- gallium-doped 3C-SiC (F-43m) with [Ga_C] = 4.5×10²⁰ cm⁻³ (0.926% of that sublattice), periodic dopants in charge state q = 0, undoped lattice parameters from r2SCAN, w/o SOC: r2SCAN (remark: not checked against measurements) calculated mean energy of the majority-spin Ga p level in the gap (above the valence band edge) 0.80 eV, calculated bottom of the majority-spin Ga p level in the gap (above the valence band edge) 0.75 eV, calculated top of the majority-spin Ga p level in the gap (above the valence band edge) 0.85 eV, fractional occupation of the in-gap Ga p level in the majority spin channel 100 %, share on Ga of the majority-spin Ga p level in the gap 29 %
- 3C-SiC (space group F-43m) doped with 1.8×10²¹ cm⁻³ Ga occupying 3.7% of the C sites, periodic dopants in charge state q = 0, undoped lattice parameters from r2SCAN, w/o SOC: TASK on r2SCAN geometries (remark: not checked against measurements; the valence band edge is ill-defined) calculated mean energy of the majority-spin Ga p level in the gap (above the valence band edge) 0.88 eV, calculated bottom of the majority-spin Ga p level in the gap (above the valence band edge) -0.080 eV, calculated top of the majority-spin Ga p level in the gap (above the valence band edge) 1.52 eV, fractional occupation of the in-gap Ga p level in the majority spin channel 98 %, share on Ga of the majority-spin Ga p level in the gap 32 %
- 4H-SiC (P63mc) doped with gallium to 1.3×10²¹ cm⁻³ (2.78% of the carbon sites), periodically repeated neutral dopants, h site coordinated by 4 Si, r2SCAN lattice constants of the pristine host, site symmetry 3m, no SOC: TASK on r2SCAN geometries (remark: not checked against measurements; another form is close in energy, and other methods may prefer it; the valence band edge is ill-defined) calculated mean energy of the majority-spin Ga p level in the gap (above the valence band edge) 0.76 eV, calculated bottom of the majority-spin Ga p level in the gap (above the valence band edge) 0.16 eV, calculated top of the majority-spin Ga p level in the gap (above the valence band edge) 1.37 eV, fractional occupation of the in-gap Ga p level in the majority spin channel 99 %, share on Ga of the majority-spin Ga p level in the gap 31 %